First-principles data

With DFT-PBEsol, we obtain for PdSc5Si4 (space group P4/mmm, No. 123) (remark: doubtful: the cell's symmetry or starting geometry may have kept it from a lower structure) a lowest zone-center optical phonon frequency (negative if imaginary) of 43.17 cm-1.
Calculations on AuNi2InSn4 (space group P-3m1) with MACE-MPA-0 (machine-learned potential) yield a lowest zone-center optical phonon frequency (negative if imaginary) of 48.88 cm-1.
With PET-OMAD-S (machine-learned potential), we obtain for Pb2Se7Sn6Te (space group I4/mmm, No. 139) a lowest zone-center optical phonon frequency (negative if imaginary) of -39.82 cm-1.
Calculations on Rb3CrSe4 (space group I-43m) with SevenNet-l3i5 (machine-learned potential) yield a lowest zone-center optical phonon frequency (negative if imaginary) of 37.71 cm-1.
With PET-OMat-S (machine-learned potential), we obtain for CoNbV4 (space group F-43m, No. 216) a lowest zone-center optical phonon frequency (negative if imaginary) of 123.0 cm-1.
Calculations on BaAu2SiSe4 (space group I222) with MACE-MPA-0 (machine-learned potential) yield a lowest zone-center optical phonon frequency (negative if imaginary) of 16.59 cm-1.
Calculations on SiP4Se7 (space group P-3m1) with BEEF-vdW yield a lowest zone-center optical phonon frequency (negative if imaginary) of -150.4 cm-1.
Calculations on Cs2CrClBr5 (space group I4mm) with PET-OMat-S (machine-learned potential) yield a lowest zone-center optical phonon frequency (negative if imaginary) of 32.67 cm-1.